Compound, System, Theory, Remark, "log10 θeq of the intact molecule at 250 °C, neglecting reactions"
Cu2O(100) slab with 5.6 bridge-bonded OH per nm² (native Cu oxide model), "tetrakis(dimethylamido)hafnium adsorbed on a full inhibitor layer of aniline (bound by aniline + OH* → C6H6N* + H2O; 4.2 per nm²), less one molecule per cell,, 1.43 nm² slab cell, gas phase at 10 Pa", transition-state theory on HSE06-D3(BJ)//r2SCAN+rVV10, not checked against measurements; with estimated vibrations, -6.4
"Ru (0001), bare", "RuO4 adsorbed on a full inhibitor layer of isopropanol (bound by iPrOH → C3H7O* + ½ H2; 3.8 per nm²), 1.57 nm² slab cell, gas phase at 10 Pa", transition-state theory on r2SCAN+rVV10, "not checked against measurements; the inhibitors move aside, over an unknown barrier; with estimated vibrations", 0.0
non-crystalline Al2O3 with 7.2 surface OH groups per square nanometer, "(3-aminopropyl)triethoxysilane adsorbed, 1.11 nm² slab cell, gas phase at 10 Pa", transition-state theory on HSE06-D3(BJ)//r2SCAN+rVV10, not checked against measurements; crowded by its periodic images; one patch of a glass that a learned potential made; the slab has a lower form, 0.0
"hydroxylated monoclinic ZrO2(-111), with 4.5 bridging OH per nm²", "bis(ethylcyclopentadienyl)ruthenium adsorbed on a full inhibitor layer of ethanol (bound by EtOH + OH* → C2H5O* + H2O; 4.5 per nm²), less one molecule per cell,, 1.33 nm² cell, gas at 10 Pa", transition-state theory on optB88-vdW//r2SCAN+rVV10, not checked against measurements; with estimated vibrations, -5.1